DFT results

Calculations on Pd on Hf's site in monoclinic HfO2 (space group P21/c) (charge +2, spin 1, about C1 symmetry, nucleus: Hf with 7 O at 2.02 to 2.28 Å, 4.11 Å from the atom with the most spin) with PBEsol on HSE06 geometries (remark: hardly checked against measurements for such a metal; the isotropic part lacks core polarization) yield a ¹⁷⁷Hf isotropic hyperfine parameter a_iso of -7.26 MHz and an axial part (A∥ − A_iso)/2 of the ¹⁷⁷Hf hyperfine tensor of -0.22 MHz.